| Formula | Space group | Functional | Calculated electronic band gap [eV] |
|---|---|---|---|
| tetragonal Zn₂LaPN₄ | I-42m | HSE06 hybrid DFT | 3.22 |